Simulation summary

Calculations on an In atom (bonded to 6 O at 2.07 to 2.23 Å) (the lower in coupling of 2 such) in amorphous mixed oxide of indium, gallium and zinc in the atomic proportions 2:1:1 (no defects, quench #8) with LAK on r2SCAN geometries (remark: such values missed their lab check, which had only other elements; a learned potential made the glass) yield a ¹¹⁵In quadrupole coupling C_Q (eQV_zz/h) of -150 MHz.
With HSE06 on r2SCAN geometries, we obtain for an In atom (bonded to 5 O; to 6 O without the defect; 2.32 Å from the defect) at an O vacancy (charge 0; the missing O was bonded to 1 In, 2 Ga and 1 Zn; nearest metals Ga at 1.5 Å, Zn at 1.8 Å, In at 2.3 Å, Ga at 2.8 Å and Zn at 3.1 Å) in amorphous mixed oxide of indium, gallium and zinc in the atomic proportions 1:4:1 (remark: such values missed their lab check, which had only other elements; a learned potential made the glass) a ¹¹⁵In quadrupole coupling C_Q (eQV_zz/h) of -224 MHz.
Calculations on an In atom (bonded to 5 O; 3.69 Å from the defect) at an O vacancy with one H 4.0 Å away (charge -1; as H on metal; the missing O was bonded to 2 In and 2 Zn; the metals nearest to the vacant site are Ga at 1.6 Å, In at 1.6 Å, Zn at 2.1 Å, Ga at 3.2 Å and Zn at 3.4 Å) in amorphous mixed oxide of indium, gallium and zinc in the atomic proportions 3:1:1 with LAK on r2SCAN geometries (remark: such values missed their lab check, which had only other elements; a learned potential made the glass; it may ionize in a larger cell; metals trap two of the electrons, and in HSE06 such forms are almost never as stable as charge +1) yield a ¹¹⁵In quadrupole coupling C_Q (eQV_zz/h) of -229 MHz.
Calculations on an In atom (bonded to 5 O at 2.03 to 2.47 Å) in amorphous mixed oxide of indium, gallium and zinc in the atomic proportions 1:3:2 (no defects, quench #6) with r2SCAN with semicore states (remark: such values missed their lab check, which had only other elements; a learned potential made the glass) yield a ¹¹⁵In quadrupole coupling C_Q (eQV_zz/h) of -408 MHz.